transition-state theory on PBEsol with r2SCAN+rVV10's prefactor run on single Cu adatom on the W_0.75Au_0.25 top layer of W(110) (remark: not checked against measurements; the added element's arrangement is assumed) finished: k_hop per path along the easiest direction (T = 25 °C) = 18 s⁻¹, k_hop per path along the easiest direction (T = 100 °C) = 3100 s⁻¹, k_hop per path along the easiest direction (T = 250 °C) = 1e+06 s⁻¹, k_hop per path along the easiest direction (T = 400 °C) = 2.6e+07 s⁻¹
DFT (LDA) run on α-In2Se3 homobilayer in the AbBcA BaCcB configuration with both tetrahedrally coordinated sides at the outer surfaces, stacking listed bottom to top, anions in uppercase, symmetric dual-gate doping, electronic temperature 300 K, fixed atomic positions (remark: not checked against measurements; rough if the carriers fill a light pocket) finished: Fermi level position with respect to the VBM for 3×10¹³ holes/cm² = 34 meV, Fermi level position with respect to the VBM for 1×10¹³ holes/cm² = 66 meV, Fermi level position with respect to the VBM for 0.3×10¹³ holes/cm² = 98 meV, Fermi level relative to the conduction band minimum at an electron density of 0.3×10¹³ cm⁻² = 74 meV, Fermi level relative to the conduction band minimum at an electron density of 1×10¹³ cm⁻² = 155 meV, Fermi level relative to the conduction band minimum at an electron density of 3×10¹³ cm⁻² = 395 meV
PBEsol in Quantum ESPRESSO on r2SCAN+rVV10 geometries run on short-circuited NiSi2/o-ZrO2/NiSi2 heterostructure (polar Pca2_1 phase, Ni-terminated electrodes, all layers (001)-oriented), 8-cation-layer film, CaF2-type NiSi2 electrodes strained to the film's lattice, monodomain, sharp interfaces, polarization referenced to the cubic fluorite phase (remark: the same calculation in HSE06 missed its lab check; the electrode is strained by up to 5.8%) finished: electron Schottky barrier height with polarization pointing away from the interface = 2.05 eV, Schottky barrier for electrons Φ_Bn (P toward the contact) = 2.22 eV, hole injection barrier at the electrode from which the polarization points away = 1.77 eV, E_F − E_V at the interface that the polarisation points towards = 1.60 eV
transition-state theory on rev-vdW-DF2//r2SCAN+rVV10 run on SiOCH, modeled as methylated amorphous SiO2 with 2.8 Si-CH3 and 1.4 OH per nm², reaction O-H* + BCl3 → O-BCl2* + HCl, lateral cell area 1.45 nm², under 10 Pa of gas (remark: this method missed its lab check on sticking probabilities; one patch of a glass that a learned potential made; the slab may have a lower form) finished: log10 of the net turnover frequency in s⁻¹ at 150 °C, neglecting competing reactions = -1.6, log10 of the net turnover frequency in s⁻¹ at 250 °C, neglecting competing reactions = -1.3, log10 of the net turnover frequency in s⁻¹ at 350 °C, neglecting competing reactions = -1.0, log10 of the net turnover frequency in s⁻¹ at 450 °C, neglecting competing reactions = -0.8
rev-vdW-DF2 run on CHCCH on Si-terminated CoSi2(111) (remark: this method missed its lab check) finished: E_f (vs. CH4(g), H2(g)) = 4.24 eV
r2SCAN+rVV10 run on rock salt Ga0.75Sc0.25N with compensating vacancies on 2.08% of the cation sites and compensating vacancies on 2.08% of the N sites, zero external stress, random alloy modelled by one Ga35Sc12N47 SQS finished: Bader charge of Ga (average) = 1.70 e, Bader charge of Sc (average) = 1.93 e, Bader charge of N (average) = -1.75 e
RPBE run on 2H-WS2 (space group P63/mmc, #194), interstitial H atom, 2H polytype, at the measured lattice, charge -1, Cs symmetry, local vibrational mode: the 3rd highest of 4, a bend or wag of H across its bond to S finished: harmonic wavenumber ν̃ = 667 cm-1
PBE0-D3(BJ)/SMD//B3LYP-D4 run on oxidation of the Ga–As bond in the GaAs cluster model GaCl2(H2O)-AsH2 by H2O2 in aqueous solution, multistep oxidation in 1 M etchant with 3 extra explicit solvent waters (remark: this method missed its lab check; in ωB97M-V/SMD it lies below a neighboring minimum, so is no barrier from that side; includes the metal's uptake of water; the metal may hold too few waters) finished: ΔG of TS2 vs. separated reactants (Ga–As cleavage, 25 °C) = -260.9 kJ/mol
optB88-vdW//rev-vdW-DF2 run on CH2C(O)CHC(C)O(ads) → CC(O)CHCO(ads) + CH2(ads) on Co(0001) (remark: not checked against measurements) finished: ΔE_rxn (species adsorbed separately) = 0.77 eV
DFT (r2SCAN) run on polar Pca2₁ ZrO2 containing Gd on 6.25% of cation sites together with compensating O-site vacancies on 1.56% of O sites, (111) film, equibiaxial strain +2%, one SQS realization (Zr30Gd2O63), lowest unconstrained path found for polarization switching in 32 f.u. (remark: not checked against measurements) finished: polarisation switching barrier = 1.7 meV per formula unit
ωB97M-V without VV10//ωB97X-D3(BJ) run on gaseous SnH2Br2, name: dibromodihydridotin (remark: not checked against measurements) finished: mean electronic polarisability at zero frequency = 12.4 Å^3
PBE0-D3(BJ)/SMD//B3LYP-D4 run on silicon–oxygen bond rupture by F⁻ in water for the Si(OH)3–OAl(OH)2(H2O) cluster representing aluminum silicate, 3 extra explicit H2O, [etchant] = 1 M, associative pathway (remark: this method missed its lab check; includes the metal's uptake of water; the metal may hold too few waters; forms with a further bridge, which can be much lower, were left out) finished: relative Gibbs energy of the pre-reactive complex (25 °C, separated reactants as zero) = -24.0 kJ/mol, ΔG_TS1 relative to the sum of the isolated reactants (Si–F bond making, T = 25 °C) = 51.2 kJ/mol, free energy ΔG of the reaction intermediate referenced to infinitely separated reactants (adduct, 25 °C) = 6.5 kJ/mol, ΔG of TS2 vs. separated reactants (Si–O cleavage, 25 °C) = 13.3 kJ/mol, free energy of the product complex with respect to the isolated reactants at 25 °C = -16.8 kJ/mol
scalar-relativistic r2SCAN run on two-atom system of uncharged H and Hg in free space, lowest state identified, spin-unrestricted SCF finished: number of unpaired electrons (n_α − n_β) at r = 0.3 Å = 1, number of unpaired electrons (n_α − n_β) at r = 0.35 Å = 1, number of unpaired electrons (n_α − n_β) at r = 0.4 Å = 1, number of unpaired electrons (n_α − n_β) at r = 0.45 Å = 1, number of unpaired electrons (n_α − n_β) at r = 0.5 Å = 1, number of unpaired electrons (n_α − n_β) at r = 0.6 Å = 1
B2GP-PLYP-D3(BJ)//ωB97X-D3(BJ) run on the gas-phase dissociative ionization e⁻ + ZnI2 → ZnI + I⁺ + 2 e⁻ (remark: not checked against measurements) finished: thermochemical threshold E_th(0 K) = 13.42 eV
r2SCAN+rVV10//rev-vdW-DF2 run on reaction Ti(N(CH3)2)2(Cp)* → Ti(N(CH3)2)(Cp)* + N(CH3)2* on Si-terminated C49-TiSi2(021) (axes a < c < b) (remark: this method puts whole depositions too far uphill) finished: ΔE_rxn (species adsorbed separately) = -0.89 eV
r2SCAN+rVV10 run on a free-standing (0001) film of 4 cation layers cut from hexagonal (P-3m1) La2O3, indexed on a 3.9 × 3.9 × 6.1 Å cell, at +2% biaxial strain, bare (remark: not checked against measurements) finished: bulk stress σ_xx at the same strain (x along the 4.01 Å in-plane cell edge, tension positive) = 4.26 GPa, in-plane normal stress of the equally strained bulk transverse to the 4.01 Å lattice vector (positive in tension) = 4.27 GPa, absolute in-plane shear stress of the equally strained bulk along the 4.01 Å lattice vector = 0.00 GPa, surface stress along the 4.01 Å cell edge (tensile positive) = 3.08 N/m, tension-positive surface stress at right angles to the cell's 4.01 Å side = 3.14 N/m, magnitude of the shear component of the surface stress along the 4.01 Å axis = 0.01 N/m
harmonic transition-state theory on rev-vdW-DF2 run on the reaction HCl* + O* → OH* + Cl* on Al/Ni-terminated NiAl(110) (remark: this method missed its lab check on barriers) finished: log₁₀(k_−1/s⁻¹), reverse step, per site with θ = 1 for each reacting adsorbate, T = 300 °C = 7.2
rev-vdW-DF2 run on reaction Mo(N(CH3)2)2(NH)* → Mo(N(CH3)2)2* + NH* on Mo/N-terminated β-Mo2N(001) finished: Mo–N distance in the transition state, breaking bond = 3.18 Å, magnitude of the TS imaginary frequency with the slab atoms held fixed = 67 cm-1, q_Bader(ads) at the TS = -1.10 e, ZPE correction to the forward barrier = -0.04 eV
r2SCAN+rVV10 run on clean germanium (111) surface with a 2×2 array of adatoms, reaction Ge2H6(g) → GeH3* + GeH3* (dissociative adsorption; GeH3 goes to the Ge adatom and GeH3 to the Ge rest atom) at an adatom and the nearest rest atom (bare Ge and bare Ge), 1.66 nm² surface cell (remark: not checked against measurements) finished: reactant adsorption energy (negative if bound) = -0.38 eV, reaction energy ΔE, separated reactants → product = -1.34 eV
r2SCAN+rVV10 run on anatase cell of 8 TiO2 units in which bismuth replaces 1 of the titanium atoms and fluorine replaces 1 of the oxygen atoms, energetically preferred among sampled configurations, mechanically free (remark: this method missed its lab check; these methods wrongly put other TiO2 phases below rutile) finished: energy relative to rutile = -39.8 meV per formula unit
HSE06+rVV10 on r2SCAN+rVV10 geometries run on one Nb atom on freestanding single-layer h-BN with an isolated N monovacancy (remark: the same calculation in r2SCAN+rVV10 missed its lab check) finished: E_TS (through-sheet penetration, free atom = 0) = -1.14 eV, energy at the top of the pass-through path measured from the adatom state on the pristine monolayer = -0.22 eV
PBEsol on r2SCAN geometries run on Ta2C (space group P-3m1, #164), vacancy-mediated migration of Cu, replacing tantalum, with a tantalum-site vacancy as its partner (remark: not checked against measurements; activation energies built on it missed their lab check) finished: migration barrier within the (001) plane = 3.07 eV, upper bound on the migration barrier for three-dimensional diffusion = 3.46 eV, highest transition-state energy among the impurity hops, referenced to the ground-state impurity–vacancy complex = 2.99 eV
rev-vdW-DF2//r2SCAN+rVV10 run on bare (111) face of copper, reaction CoCp2 → Co(C5H5)* + C5H5* (CoCp2 = bis(cyclopentadienyl)cobalt), 0.88 nm² supercell (remark: r2SCAN+rVV10 missed its lab check on barriers; a higher saddle may lie on the way; an unconfirmed saddle) finished: activation energy E_a referenced to the adsorbed state = 1.82 eV, apparent barrier (transition state vs. separated reactants) = 0.74 eV
hybrid DFT (HSE06) run on zinc-blende Si0.5Ge0.5, pair made of a missing Ge atom and an interstitial F atom, an ordered alloy, charge -2, spin 1/2, about Cs symmetry, nucleus: Si with 4 Ge at 2.40 to 2.42 Å, 6.27 Å from the atom with the most spin, mean of 2 alike (remark: the isotropic part lacks core polarization) finished: ²⁹Si isotropic hyperfine coupling constant = -13.4 MHz, anisotropic HF interaction constant b for ²⁹Si (defined by A∥ = a + 2b) = -2.18 MHz